formula  space group  theory  theoretical absorption onset relative to the band gap [eV]  direct optical absorption onset E_onset at 10 μm⁻¹ [eV]  α at 589 nm (direct transitions only) [per μm]  ideal solar cell efficiency for a 0.5 μm thick absorber with direct absorption only [%]
PbThTe3  P21/m  r2SCAN+rVV10 shifted to the HSE06 gap  0.17  2.04  12  28.5
Rb2AmCl6  I4/m  r2SCAN+rVV10 shifted to the HSE06 gap  0.05  2.05  6.6  22.0
monoclinic Ca2Li3NpS6  C2/m  r2SCAN shifted to the HSE06 gap  0.37  2.98  0.00  13.9
rhombohedral HSSeTa  R3m  r2SCAN+rVV10 shifted to the HSE06 gap  0.31  3.23  0.00  6.1